Computed values

At the DFT (r2SCAN) level, Ge_Zr–Al_Zr in baddeleyite (zirconium oxide) (charge state -1) shows a Bader charge of Zr (one atom 3.9 Å from the defect's centre) of 2.65 e, a Bader charge of Zr (one atom 4.1 Å from the defect's centre) of 2.66 e and a Bader charge of O (one atom 4.5 Å from the defect's centre) of -1.30 e.